Calculated properties

DFT (r2SCAN) run on Ru_i in amorphous Y2Si2O7, charge state q = +2, arithmetic mean over cells (remark: a learned potential made the glass) finished: QTAIM charge of Ru at the start of migration = 1.11 e, total magnetization at the starting point of the migration path = 2 μ_B, nearest-neighbor distance of Ru in the initial state of migration = 1.98 Å, host strain energy at the start of the migration path = 3.55 eV
transition-state theory with Eckart tunneling on r2SCAN-D4//ωB97X-D3(BJ) (ωB97X-V for some structures) run on the gas-phase addition WOF4 + CH3OH → W(CH3O)(OH)F4 (remark: not checked against measurements; may be far slower at low pressure) finished: common logarithm of the high-pressure limiting rate coefficient in cm³ molecule⁻¹ s⁻¹ at 100 °C = -17.8, common logarithm of the high-pressure limiting rate coefficient in cm³ molecule⁻¹ s⁻¹ at 200 °C = -17.1, common logarithm of the high-pressure limiting rate coefficient in cm³ molecule⁻¹ s⁻¹ at 300 °C = -16.6, common logarithm of the high-pressure limiting rate coefficient in cm³ molecule⁻¹ s⁻¹ at 400 °C = -16.2
hybrid DFT (HSE06) run on Si(001)/Si4O5N2 interface, Si dangling bond (backed by three Si, a model of the Pb1 centre) near the interface, 1.0 Å into the Si from interface 2, total charge 0, reaction: Si• + NH3 → Si-NH2 + H (remark: one path at one site in one model; the bonds that change differ from those named; the released atom ends up bonded, not free; not checked against measurements) finished: energy of the final state with respect to the neutral dangling bond plus free NH3 = 0.72 eV
HISS run on monoclinic HfO2 in P21/c, interstitial C, net spin 0 μB at charge 0 and 1 μB at charge -1, in a metastable form at charge 0 (remark: one charge is never the lowest (negative U)) finished: offset ΔQ of the potential energy curve minima for charge states 0 and -1 = 3.14 amu^½ Å, ΔR_max between charge states 0 and -1 = 0.37 Å
r2SCAN + SOC + Boltzmann transport with a constant relaxation time run on Ca2Pd2Ag in Immm, crystal structure from r²SCAN, cell edges a, b, c in order of increasing length (remark: the same calculation in r2SCAN missed its lab check on Hall coefficients for a constant mean free path) finished: ordinary Hall coefficient for B ∥ a and ωcτ ≪ 1 at 295 K (RH < 0 for electrons) = -2.32 ×10⁻¹⁰ m³/C, weak-field ordinary Hall coefficient at 295 K with the magnetic field along the b axis = -4.01 ×10⁻¹⁰ m³/C, ordinary part of the weak-field Hall coefficient at 295 K for H//c (RH < 0 if electron-like) = -1.26 ×10⁻¹⁰ m³/C, direction-averaged initial slope dρ_H/dB of the ordinary Hall resistivity at 295 K (negative if electron-like) = -2.53 ×10⁻¹⁰ m³/C
ωB97M-V//ωB97X-D3(BJ) run on gas-phase dissociation Te(tBu)F⁺ → Te(tBu)⁺ + F (remark: not checked against measurements) finished: dissociation energy D_0 = 3.50 eV
rev-vdW-DF2 run on AlBr_ads → Al_ads + Br_ads on the (110) surface of tungsten (remark: an earlier saddle may be higher) finished: transition-state Al–Br bond length for the bond being broken = 3.17 Å, rigid-slab imaginary frequency at the first-order saddle point, given as a positive number = 64 cm-1, transition-state net Bader charge of the adsorbate = 0.09 e, zero-point energy correction to the forward activation energy = -0.01 eV
RPBE run on isolated Ru adatom on Ru(0001) with 0.25 ML of Si substituted into the surface layer (remark: not checked against measurements; the added element's arrangement is assumed) finished: ΔE_hop, easy direction = 0.962 eV, energy barrier for the exchange mechanism with a surface atom = 1.008 eV
r2SCAN on HSE06 geometries run on quartz (silica) in P3221, C substituting for O, charge +1, spin 1/2, about C1 symmetry, nucleus: Si with 3 O at 1.61 to 1.64 Å and 1 C at 1.85 Å, 1.85 Å from the atom with the most spin (remark: this charge is never the stable one) finished: net spin within the atom's Voronoi cell = 0.022 electrons
RPBE ΔSCF on r2SCAN+rVV10 geometries run on NiAl(110) (clean surface), F atom (in CF2; bonded to C; one of 2 alike) of reacted CF3 (split into CF2 (on Ni) and F (on Al)), at a coverage of 1.08/nm² (remark: not checked against measurements; other products may be lower) finished: chemical shift of the fluorine 1s binding energy relative to fluorine bonded to hydrogen in HF vapour, corrected by adding the work function of the adsorbate-free surface = -2.86 eV
r2SCAN+rVV10 run on short-circuited Ru(0001)/Hf0.5Zr0.5O2(111)/Ru(0001) capacitor with a polar Pca2_1 film, 6 cation planes thick, ordered alloy, hcp Ru strained to fit the film, abrupt single-domain model, polarization counted from cubic fluorite, with Al in place of all the outermost cations and 1/2 O removed for each outermost cation at its top interface, polarized toward the top interface, at the interface that the polarization points away from (remark: not checked against measurements) finished: d(outermost film cations–first electrode plane) = 2.88 Å, corrugation of the electrode plane nearest the film = 0.15 Å, total Bader charge in the interface-side half of the electrode slab = 1.28 e/nm², average Bader charge of the film's outermost O atoms = -1.24 e, greatest out-of-plane protrusion of the film's O atoms past its interfacial cation layer = 0.97 Å
B2GP-PLYP-D3(BJ)//ωB97X-D3(BJ) run on gas-phase dissociative ionization e⁻ + Mg(OH)(OiPr) → Mg(OH) + OiPr⁺ (rearranged) + 2 e⁻ (remark: not checked against measurements) finished: thermodynamic threshold energy at 0 K = 9.71 eV